free-standing HfO2 slab (parent phase: polar orthorhombic Pca21, orientation: (111), cation layers: 8), polar axis c, with 4 H2O taken up on each face per 45 Å² cell by r2SCAN+rVV10 (remark: not checked against measurements; includes the effect of the field from its faces' net charge) => excess stress per surface in the direction of the 7.11 Å cell edge (positive values tensile) -1.82 N/m, excess stress per surface transverse to the 7.11 Å cell edge (positive values tensile) -0.82 N/m, magnitude of the excess shear stress per face along the 7.11 Å cell edge 0.55 N/m